- low-density a-InGaZnO4 (ρ = 4.75 g/cm³), O atom (neighbours Zn at 1.86 Å (which has 3 O), Zn at 1.95 Å (4 O), In at 2.05 Å (5 O); 2.68 Å from the defect) at interstitial H (charge 0; as H on metal; nearest metals Zn at 1.6 Å, In at 2.1 Å, Zn at 3.2 Å, In at 3.5 Å and Ga at 3.6 Å): LAK on r2SCAN geometries (remark: a learned potential made the glass; the structure isn't a minimum in HSE06; this form is never the stable one in HSE06) ¹⁷O isotropic hyperfine coupling constant -29.1 MHz, smallest-magnitude principal component of the oxygen-17 hyperfine interaction -4.8 MHz, principal ¹⁷O HFCC (middle in magnitude) -5.6 MHz, principal ¹⁷O HFCC (largest in magnitude) -76.9 MHz